Simulation summary

B2PAs (space group P-4m2, #115), ε_biax = -1.5% in the (100) plane; PET-OMat-S (machine-learned potential); V/N: 12.5 Å³/atom